Computed values

When HNEt2 adsorbed on α-quartz SiO2(0001) with 9.7 geminal silanols per nm² (coverage 0.70 per nm², reacted: C4H12N (with H from the surface, unbound)) is calculated with r2SCAN+rVV10 (remark: this method missed its lab check; other products may be lower), the energy change on reactive adsorption of the gas-phase molecule (negative if exothermic) is -0.98 eV.

When XeF2/Si(100)-(2×1)-Cl (one Cl bonded to each dimer atom) (coverage 0.85 per nm², reacted: split into Xe (unbound) and 2 × F (on Si), 2 Xe-F bonds opened) is calculated with RPBE-D3//r2SCAN+rVV10 (remark: not checked against measurements; other products may be lower), the energy change on reactive adsorption of the gas-phase molecule (negative if exothermic) is -5.49 eV.

We ran RPBE-D3//r2SCAN+rVV10 on ZrCl4 adsorbed on hydroxylated monoclinic HfO2(-111), with 2.3 terminal OH and 2.3 bridging OH per nm² (coverage 0.76 per nm², reacted: split into ZrCl3 (on Hf and O) and Cl (on Hf), 1 Zr-Cl bond opened) (remark: not checked against measurements; other products may be lower) and found that its energy change on reactive adsorption of the gas-phase molecule (negative if exothermic) is -2.18 eV.